Calculated properties

With PBEsol+DMFT, we obtain for full-Heusler VRu$_{2}$Si (at 10 gigapascals) (remark: not the ground state) a calculated E$_{gap}$ of 0.00 eV.
With r2SCAN meta-GGA, we obtain for potassium lead fluoride (KPbF$_{3}$) in Pmmn, #59 a max. Γ phonon freq. (computed cell) of 454.0 1/cm.
Calculations on RbNa$_{2}$SbO$_{4}$ in I$\bar{4}$2m, #121 with AFQMC yield a cohesive energy (E$_{coh}$) of 3.856 eV/atom.
Calculations on PtPd intermetallic in P$\bar{6}$m2, #187 with PBEsol+DMFT yield a max. long-lived d moment (PM state) of 0.108 μ_B, a largest unscreened (instantaneous) d-shell local moment of 0.749 μ_B and an effective mass enhancement of 1.103.
Calculations on sodium barium lanthanum iodide (NaBaLaI$_{6}$) in P3, #143 with MACE-MPA-0 (machine-learned potential) yield a bulk modulus B$_{0}$ of 21 GPa.
Measurements on ScN (Fm-3m) find a refractive index of 2.46. Calculations on scandium nitride (ScN) in P4$_{2}$/mnm, #136 with HSE06+BSE yield a refractive index at λ = 589 nm from the Bethe–Salpeter equation of 2.592.
Calculations on LaIr$_{3}$Ni$_{2}$ intermetallic in P6/mmm, #191 with optB88-vdW yield an average volume per atom of 16.6 Å³ per atom.
With rev-vdW-DF2, we obtain for calcium lutetium sulfide (CaLuS$_{2}$) in R$\bar{3}$m, #166 a calculated E$_{gap}$ of 0.00 eV.
With PET-OMat-S (machine-learned potential), we obtain for Hf3MoC2Si2 in P3m1 a second-order elastic constant C$_{44}$ of 139.3 GPa, a ν$_{H}$ of 0.252, a longitudinal acoustic velocity (polycrystalline average) of 5.633 km s⁻¹, a polycrystalline transverse sound velocity of 3.246 km s⁻¹ and a θ$_{D}$ from elastic constants of 436.8 K.
When CoAl (Pm-3m) is measured, the band gap is 0 eV (metallic, no gap). With HISS, we obtain for B2 CoAl in Pm-3m a calculated E$_{gap}$ of 0.00 eV.
With r2SCAN meta-GGA, we obtain for Ga5P3Sb2 in R3m (+3% biaxial strain in the (11-20) plane) a strain perpendicular to the (11$\bar{2}$0) plane of -1.447 %.
Calculations on ordered AlP$_{0.8}$Sb$_{0.2}$ in I$\bar{4}$, #82 ((001)-plane biaxial strain: -4.5%) with r2SCAN meta-GGA yield a calculated smallest valence-to-conduction band gap at the same k-point of 1.508 eV.
With HSE06 hybrid DFT, we obtain for ordered Mg$_{0.75}$Zn$_{0.25}$S$_{0.25}$Te$_{0.75}$ in R3m, #160 an average volume per atom of 29.6 Å³ per atom.
With PBEsol+D3(BJ), we obtain for AlPOTeSe$_{2}$ in P1, #1 a m$_{h}$* (harmonic average over directions) of 1.024 m0.
With DFT-LDA, we obtain for Al$_{2}$Ge$_{2}$O$_{7}$ in C2/m, #12 an electron effective mass of 0.36 m0.
With DFT (PBEsol), we obtain for ordered Ga$_{0.6}$Al$_{0.4}$P$_{0.8}$As$_{0.2}$ in R3m, #160 a polycrystalline transverse sound velocity of 3.603 km s⁻¹ and a θ$_{D}$ from elastic constants of 433.8 K.